Computed values

HSE06 hybrid DFT run on Sr₂Ag(AsO₄)₂ (010) (#12), a half-occupied layer of O termination above Sr₂AgAs₂O₄, from the bulk band edges finished: electron affinity = 5.67 eV
r2SCAN meta-GGA run on Sr0.25La0.75Al4 (I4/mmm), random alloy finished: formation energy = -0.35 eV/atom
HSE06 hybrid DFT run on BaSrGeS₄ (#11), S vacancy, 4f site at (0.5, 0.01, 0.25) (remark: further charges may be stable; By its imaginary polar vibration the perfect crystal would distort at 0 K, and these numbers are for the undistorted form) finished: transition level above valence band (+2/0) = 1.31 eV, transition level below conduction band (+2/0) = 2.23 eV
r2SCAN+rVV10 run on monoclinic GeAs (C2/m) finished: formation energy = -0.06 eV/atom
r2SCAN meta-GGA run on ScPd2Ga (Fm-3m), (100) surface, ending in 2 Pd over ScGa and, on the other side, ending in ScGa over 2 Pd finished: mean surface energy = 1.61 J/m², mean tensile surface stress averaged over directions = 2.7 N/m
r2SCAN meta-GGA run on Mn₂Al₃ (#213), dilute Ru impurity (remark: it replaces Mn) finished: heat of solution at saturation = 0.64 eV, change of volume = 2.7 Å³ per solute atom
HSE06 hybrid DFT run on wurtzite aluminium antimonide, Ti-for-Al substitution finished: transition level above valence band (+1/0) = 0.01 eV, transition level below conduction band (+1/0) = 1.63 eV, transition level above valence band (0/-1) = 0.86 eV, transition level below conduction band (0/-1) = 0.78 eV
r2SCAN+rVV10 with HSE06 band edges run on BiSbTe₃ (#160), antisite Te on the Sb sublattice finished: zero phonon line (hole capture at charge 0) = 0.45 eV, relaxation energy (hole capture at charge 0) = 0.22 eV, mean phonon energy (hole capture at charge 0) = 9 meV, lower bound on the Huang Rhys factor (hole capture at charge 0) = 23.7, classical barrier to nonradiative capture (hole capture at charge 0) = 0.06 eV
r2SCAN with HSE06 band edges run on BeGeP₂ (#122), antisite Be on the Ge sublattice (remark: further charges may be stable) finished: unpaired electrons (charge -1) = 1, unpaired electrons (charge -2) = 0.00
r2SCAN+rVV10 run on InGeTe (#166) finished: nearest neighbours (Ge–Ge) = 2.54 Å, nearest neighbours (In–Ge) = 2.62 Å, nearest neighbours (In–Te) = 2.81 Å
r2SCAN meta-GGA run on SrZn₂Sn₂ (001) (#11), a half-occupied layer of Sr termination above Sn finished: work function = 3.05 eV
r2SCAN meta-GGA run on magnetoplumbite-type CA6 (10-10), Ca (out of CaAl₆O₂) termination above O, a half-occupied layer of O, Al₆O₂ (out of CaAl₆O₂) and 2 O, from the bulk band edges finished: ionization energy = 6.69 eV
r2SCAN+rVV10 run on bismuth trisulfide (Bi₂S₃) (#12), (20-1) surface plane, S termination above S and 2 Bi finished: outer atoms move out from slab middle (S) = 0.09 Å
DD-RSH-CAM run on ZnIn₂Te₃Se (#1), Te vacancy, Wyckoff position 1a (0.64, 0.14, 0.26) finished: transition level above valence band (+2/0) = 0.42 eV, transition level below conduction band (+2/0) = 1.47 eV, transition level above valence band (0/-2) = 1.71 eV, transition level below conduction band (0/-2) = 0.19 eV
r2SCAN with HSE06 band edges run on tetragonal SrSnO3 (I4/mcm), Sr vacancy, in the growth that favours it most finished: formation energy with Fermi level in mid gap = 2.81 eV
HSE06 hybrid DFT run on NbSbF10 (P-1), (010) surface, ending in F over F and F, from the bulk band edges finished: ionization energy = 12.12 eV